First-principles data

HgAlPSe in R3m; PET-OMat-S (machine-learned potential); shear modulus (VRH average): 27.73 GPa; Young's modulus (Voigt–Reuss–Hill average): 72.01 GPa; elastic stiffness c11: 96.09 GPa; elastic stiffness c12: 36.65 GPa; elastic stiffness c13: 35.00 GPa; elastic stiffness c33: 136.2 GPa
MoNi3 in P6_3/mmc; SevenNet-0 (machine-learned potential); shear modulus (VRH average): 59.33 GPa; Young's modulus (Voigt–Reuss–Hill average): 162.7 GPa; elastic stiffness c11: 298.7 GPa; elastic stiffness c12: 186.9 GPa; elastic stiffness c13: 146.6 GPa; elastic stiffness c33: 335.6 GPa